Computed values

1. Cs2PdF3Br (Amm2), -1.5% (001) biaxial strain: r2SCAN meta-GGA computed direct band gap 1.909 eV
2. Ti3SnC (Pm-3m): HSE06 hybrid DFT computed Eg 0.00 eV
3. NiPtSi2 (Pmc2_1): SevenNet-l3i5 (machine-learned potential) compression modulus 166 GPa
4. Ni2Ag2In5Bi (P3m1): rSCAN (remark: doubtful: it includes the strain energy of another functional's geometry) formation energy 0.00 eV atom⁻¹